Computed values

P on O's site in B-Ta2O5 [C2/c] (on the 8f site with 2 Ta neighbours at a mean 1.92 Å, in the growth that favours it most, with chemical potentials relative to the elements of -0.21 eV for P and -3.59 eV for O) was studied in r²SCAN with HSE06 band edges (remark: a lower state may be missing; an unsure finite-size correction; not checked against measurements), where its ΔE_f(q = +7) with the Fermi energy at the VBM equals -18.46 eV and its formation energy (E_F = E_g/2) equals -1.88 eV.
Within r²SCAN with HSE06 band edges + a polaron self-interaction correction, an Al_{Si} center in quartz (SiO2) [P3221] (at the chemical-potential limit giving the lowest formation energy, Δμ(Al) = -6.64 eV, Δμ(Si) = -6.86 eV (elemental references)) (remark: not checked against measurements) is found to have a ΔE_f(q = 0) with the Fermi energy at the VBM of 1.77 eV.
A Na_{i} center in 2H-MoSe2 (best-case growth conditions for incorporation, μ_Na = -1.39 eV with the elemental standard state as zero) was studied in r²SCAN+rVV10 with HSE06 band edges + a hydrogenic model with r²SCAN's band mass (remark: a lower state may be missing; not checked against measurements), where its ΔE_f(q = 0) with the Fermi energy at the VBM equals 1.74 eV.
A Mg_{Ge} center in zinc-blende Ge0.5Si0.5 (at the chemical-potential limit giving the lowest formation energy, Δμ(Mg) = -0.53 eV, Δμ(Ge) = 0 eV (elemental references)) was studied in r²SCAN with HSE06 band edges (remark: the defect may not keep this charge in a larger cell; not checked against measurements), where its ΔE_f(q = +1) with the Fermi energy at the VBM equals 3.30 eV.
Within r²SCAN with HSE06 band edges, interstitial Al in Pb2ZrTiO6 [R3m] (in the growth that favours it most, with chemical potentials relative to the elements of -4.53 eV for Al) (remark: not converged with the cell's size; a lower state may be missing; not checked against measurements) is found to have a ΔE_f(q = +1) with the Fermi energy at the VBM of 2.69 eV.
Within r²SCAN+rVV10 with HSE06 band edges, a Zr_{Bi} center in BiSbTe3 [P2/m] (alloy with ordered site occupancies, growth conditions best suited to forming the defect, μ_Zr − μ_Zr(elemental) = -2.74 eV, μ_Bi − μ_Bi(elemental) = -0.34 eV) (remark: an unsure finite-size correction; not checked against measurements) is found to have a ΔE_f(q = +1) with the Fermi energy at the VBM of 0.14 eV and a formation energy (E_F = E_g/2) of 0.45 eV.
Ge on In's site in zinc-blende InP [F-43m] (in the growth that favours it most, with chemical potentials relative to the elements of -0.04 eV for Ge and -0.71 eV for In) was studied in r²SCAN+rVV10 with HSE06 band edges + a hydrogenic model with r²SCAN's band mass (remark: not checked against measurements), where its ΔE_f(q = 0) with the Fermi energy at the VBM equals 0.85 eV.
Within DFT-HSE06, a Cr_{Te} center in alpha-TeO2 (each chemical potential set to the energy per atom of the pure element) (remark: a hybrid suits this metal reservoir poorly; not checked against measurements) is found to have a ΔE_f(q = -2) with the Fermi energy at the VBM of 2.68 eV.
A Co_{W} center in 2H-WSe2 (at the chemical-potential limit giving the lowest formation energy, Δμ(Co) = -0.26 eV, Δμ(W) = -0.95 eV (elemental references)) was studied in r²SCAN+rVV10 with HSE06 band edges (remark: the defect may not keep this charge in a larger cell; not checked against measurements), where its ΔE_f(q = +2) with the Fermi energy at the VBM equals 2.64 eV.
Within r²SCAN+rVV10 with HSE06 band edges + a hydrogenic model with r²SCAN's band mass, a Si_{In} center in ordered In0.75Al0.25As [P-43m] (alloy with ordered site occupancies, growth conditions best suited to forming the defect, μ_Si − μ_Si(elemental) = -0.14 eV, μ_In − μ_In(elemental) = -0.64 eV) (remark: not checked against measurements) is found to have a ΔE_f(q = 0) with the Fermi energy at the VBM of 0.70 eV.
Within r²SCAN+rVV10 with HSE06 band edges, an Er_{Mo} center in 2H-MoS2 [P63/mmc] (at the chemical-potential limit giving the lowest formation energy, Δμ(Er) = -5.88 eV, Δμ(Mo) = -2.92 eV (elemental references)) (remark: the guest's 4f shell is frozen; not checked against measurements) is found to have a ΔE_f(q = 0) with the Fermi energy at the VBM of 3.71 eV, a ΔE_f(q = -1) with the Fermi energy at the VBM of 3.88 eV, a ΔE_f(q = -2) with the Fermi energy at the VBM of 4.79 eV and a formation energy (E_F = E_g/2) of 3.14 eV.
Within r²SCAN with HSE06 band edges, a F_{i} center in 4H-SiC (best-case growth conditions for incorporation, μ_F = -4.09 eV with the elemental standard state as zero) (remark: a lower state may be missing; not checked against measurements) is found to have a ΔE_f(q = +1) with the Fermi energy at the VBM of 4.78 eV, a ΔE_f(q = -1) with the Fermi energy at the VBM of 6.75 eV and a formation energy (E_F = E_g/2) of 5.19 eV.
A Ta_{Ga} center in zinc-blende GaSb (at the chemical-potential limit giving the lowest formation energy, Δμ(Ta) = -0.41 eV, Δμ(Ga) = -0.32 eV (elemental references)) was studied in r²SCAN+rVV10 with HSE06 band edges (remark: an unsure finite-size correction; not checked against measurements), where its ΔE_f(q = +1) with the Fermi energy at the VBM equals 2.82 eV, its ΔE_f(q = 0) with the Fermi energy at the VBM equals 2.87 eV, its ΔE_f(q = -1) with the Fermi energy at the VBM equals 3.95 eV, its ΔE_f(q = -2) with the Fermi energy at the VBM equals 5.38 eV, its ΔE_f(q = -4) with the Fermi energy at the VBM equals 7.00 eV and its formation energy (E_F = E_g/2) equals 2.87 eV.
Within r²SCAN with HSE06 band edges, a P_{Pb} center in tetragonal PbTiO3 (at the chemical-potential limit giving the lowest formation energy, Δμ(P) = -2.64 eV, Δμ(Pb) = 0 eV (elemental references)) (remark: not checked against measurements) is found to have a ΔE_f(q = +3) with the Fermi energy at the VBM of -0.95 eV, a ΔE_f(q = +2) with the Fermi energy at the VBM of 0.61 eV, a ΔE_f(q = +1) with the Fermi energy at the VBM of 1.78 eV, a ΔE_f(q = 0) with the Fermi energy at the VBM of 4.59 eV, a ΔE_f(q = -1) with the Fermi energy at the VBM of 8.23 eV and a formation energy (E_F = E_g/2) of 3.31 eV.
A Mg_{i} center in CdI2-type HfS2 (best-case growth conditions for incorporation, μ_Mg = -1.55 eV with the elemental standard state as zero) was studied in r²SCAN+rVV10 with HSE06 band edges + a hydrogenic model with r²SCAN's band mass (remark: a lower state may be missing; not checked against measurements), where its ΔE_f(q = +1) with the Fermi energy at the VBM equals -1.28 eV and its ΔE_f(q = 0) with the Fermi energy at the VBM equals 0.55 eV.
A Bi_{Sn} center in tetragonal rutile SnO2 (at the chemical-potential limit giving the lowest formation energy, Δμ(Bi) = -1.73 eV, Δμ(Sn) = -3.41 eV (elemental references)) was studied in r²SCAN with HSE06 band edges (remark: not checked against measurements), where its ΔE_f(q = +1) with the Fermi energy at the VBM equals -0.77 eV and its formation energy (E_F = E_g/2) equals 0.66 eV.
Within r²SCAN with HSE06 band edges, La on Ti's site in rhombohedral BaTiO3 [R3m] (in the growth that favours it most, with chemical potentials relative to the elements of -7.53 eV for La and -8.9 eV for Ti) (remark: not checked against measurements) is found to have a ΔE_f(q = +1) with the Fermi energy at the VBM of 3.49 eV, a ΔE_f(q = -1) with the Fermi energy at the VBM of 3.26 eV and a formation energy (E_F = E_g/2) of 1.28 eV.
A Cr_{Al} center in ordered Ga0.125Al0.875N [Cm] (ordered alloy, Wyckoff position 4b coordinated by 4 N atoms at 1.89 Å on average, using elemental reservoirs) was studied in DFT-HSE06 (remark: a hybrid suits this metal reservoir poorly; not checked against measurements), where its ΔE_f(q = -2) with the Fermi energy at the VBM equals 11.75 eV.
A P_{i} center in cubic SrTiO3 [Pm-3m] (best-case growth conditions for incorporation, μ_P = -0.18 eV with the elemental standard state as zero) was studied in r²SCAN with HSE06 band edges (remark: a lower state may be missing; an unsure finite-size correction; not checked against measurements), where its ΔE_f(q = +5) with the Fermi energy at the VBM equals -8.85 eV and its formation energy (E_F = E_g/2) equals -0.52 eV.
Within DFT-HSE06, an Ir_{Zr} center in ZrO2 [P42/nmc] (each chemical potential set to the energy per atom of the pure element) (remark: an unsure finite-size correction; a hybrid suits this metal reservoir poorly; not checked against measurements) is found to have a ΔE_f(q = +7) with the Fermi energy at the VBM of -0.05 eV.
A Ta_{i} center in alpha-Ga2O3 (best-case growth conditions for incorporation, μ_Ta = -2.61 eV with the elemental standard state as zero) was studied in r²SCAN with HSE06 band edges + a hydrogenic model with r²SCAN's band mass (remark: a lower state may be missing; not checked against measurements), where its ΔE_f(q = +2) with the Fermi energy at the VBM equals 0.10 eV, its ΔE_f(q = +1) with the Fermi energy at the VBM equals 4.67 eV and its ΔE_f(q = 0) with the Fermi energy at the VBM equals 9.29 eV.
A Mg_{i} center in wurtzite BeO (each chemical potential set to the energy per atom of the pure element) was studied in DFT-HSE06 (remark: a lower state may be missing; the guest may have taken a host atom's site; not checked against measurements), where its ΔE_f(q = 0) with the Fermi energy at the VBM equals 9.38 eV.
S on O's site in α-Al2O3 [R-3c] (in the growth that favours it most, with chemical potentials relative to the elements of 0 eV for S and -3.44 eV for O) was studied in r²SCAN with HSE06 band edges (remark: not checked against measurements), where its ΔE_f(q = +2) with the Fermi energy at the VBM equals -0.06 eV, its ΔE_f(q = +1) with the Fermi energy at the VBM equals 1.59 eV, its ΔE_f(q = 0) with the Fermi energy at the VBM equals 3.59 eV and its formation energy (E_F = E_g/2) equals 3.59 eV.
Within r²SCAN with HSE06 band edges, an As_{O} center in alpha-quartz GeO2 [P3121] (at the chemical-potential limit giving the lowest formation energy, Δμ(As) = -0.07 eV, Δμ(O) = -2.62 eV (elemental references)) (remark: not checked against measurements) is found to have a ΔE_f(q = +2) with the Fermi energy at the VBM of -2.51 eV, a ΔE_f(q = +1) with the Fermi energy at the VBM of -0.69 eV, a ΔE_f(q = 0) with the Fermi energy at the VBM of 2.43 eV, a ΔE_f(q = -1) with the Fermi energy at the VBM of 6.80 eV and a formation energy (E_F = E_g/2) of 2.05 eV.